Computed values

## ZnCd3S2Se2 (space group Pm)
GGA-PBEsol results
remark: doubtful: it includes the strain energy of another functional's geometry
ΔH_mix relative to Zn2SSe (R3m) and Cd2SSe (R3m): 25.98 meV per atom